First-principles data

crystal  system  theory  remark  result
alpha-quartz SiO2  C–N complex (C_O–N_O), q = 0, S = 1/2, approximately C1 symmetry  r2SCAN on HSE06 geometries  -  spin population summed over all C atoms 0.67 electrons; spin population summed over all N atoms 0.17 electrons; spin population summed over all O atoms 0.10 electrons; spin population summed over all Si atoms 0.07 electrons
melt-quenched amorphous InGaZnO4 (quench rate 270 K/ps)  In atom (bonded to 5 O at 2.07 to 2.38 Å), quenched structure 7, no defects  r2SCAN with semicore states  such values missed their lab check, which had only other elements; a learned potential made the glass  ¹¹⁵In C_Q 427 MHz
bare Ru(0001)  bis(ethylcyclopentadienyl)ruthenium adsorbed on a full inhibitor layer of CF3COOH (bound by CF3COOH → C2O2F3* + ½ H2; 6.3 per nm²), 1.57 nm² cell, gas at 10 Pa  transition-state theory on rev-vdW-DF2//r2SCAN+rVV10  not checked against measurements; with estimated vibrations  lg θeq for molecular adsorption at 250 °C, with no reactions considered -8.2
(-111)-oriented monoclinic HfO2 after surface hydroxylation (2.3 × 10¹⁴ terminal and 2.3 × 10¹⁴ bridging OH groups/cm²)  surface Hf atom (bonded to 6 O, and to F of the adsorbate; 1.7 Å below the adsorbate-free surface's top heavy atom; Hf-O 1.96 to 2.56 Å, Hf-adsorbate F 2.33 Å) beside reacted NF3 (split into FN (on O) and 2 × F (on Hf)), coverage = 0.76/nm2  r2SCAN ΔSCF on r2SCAN+rVV10 geometries  its lab check passed, but had no case like this; other products may be lower; less sure for a transition metal in a compound  Hf 4f7/2 binding energy shift relative to the substrate peak 0.53 eV; Hf 4f7/2 initial-state shift vs. the substrate line 0.36 eV; final-state relaxation term in BE(Hf 4f7/2) − BE(substrate Hf 4f7/2) 0.17 eV
the reaction Zn(C2H5)2* + MoF5* → Zn(C2H5)2F* + MoF4* on Mo(110)  -  harmonic transition-state theory on RPBE//rev-vdW-DF2  a bond is so stretched that an adsorbate may be little more than its pieces; no saddle, as the path falls straight to the products  log10 of the reverse reaction rate per site in s⁻¹ at unit coverages and 300 °C 8.1